DFT results

Calculations on HfCl4 adsorbed on a full inhibitor layer of butyl(dimethylamino)dimethylsilane (bound by SiMe2(nBu)(NMe2) + H* → SiC6H15* + C2H7N; 2.1 per nm²), less one molecule per cell, on amorphous SiO2 with 4.1 OH per nm² (1.45 nm² cell) with rev-vdW-DF2//r²SCAN+rVV10 (remark: not checked against measurements; one patch of a glass that a learned potential made; the slab has a lower form) yield an adsorption energy for molecular (undissociated) adsorption, negative if favourable of -0.76 eV.